Calculated properties

We ran r2SCAN with HSE06 band edges on Gd_Al in aluminum nitride (remark: 4f levels left out) and found that its transition level above valence band (+1/0) is 0.56 eV and its transition level below conduction band (+1/0) is 5.03 eV.

We ran r2SCAN+U on the (010) face of potassium titanium fluoride (K2TiF5) (#62) (outermost layer half a plane of K2F, subsurface F) and found that its filled surface states above valence top is 0.36 eV, its empty surface states below conduction bottom is 0.12 eV and its tensile surface stress averaged over directions is -0.3 N/m.

We ran DFT-HSE06 on Nb_W in double perovskite calcium magnesium tungstate and found that its transition level above valence band (+1/-1) is 1.11 eV and its transition level below conduction band (+1/-1) is 3.74 eV.

We ran r2SCAN+U on the (01-12) surface of MoF3 (R-3c) (ending in half a plane of F over F and Mo) and found that its empty surface states below conduction bottom is 0.28 eV and its tensile surface stress averaged over directions is 1.4 N/m.

When the (10-11) face of hexagonal lithium peroxide (outermost layer half a plane of Li, subsurface Li and O) is calculated with DFT-r2SCAN, the filled surface states above valence top is 0.18 eV and the tensile surface stress averaged over directions is 0.0 N/m.

We ran DFT-r2SCAN on the (001) surface of SrAl4O7 (C2/c) (ending in O over O and O) and found that its empty surface states below conduction bottom is 0.35 eV and its tensile surface stress averaged over directions is 1.2 N/m.

When the (0001) face of barium manganese tin oxide (Ba3MnSn2O9) (#164) (outermost layer Sn, subsurface BaO3, from the bulk band edges) is calculated with r2SCAN+U, the electron affinity is 4.60 eV.

When Hf2Zr3P2Te4 (R-3m) is calculated with r2SCAN+rVV10, the exfoliation energy is 22.8 meV/Å², the exfoliation energy is 26 meV/atom, the layer states at Fermi level is 0.24 per eV per atom, the layer band overlap is 0.65 eV and the layer work function is 5.19 eV.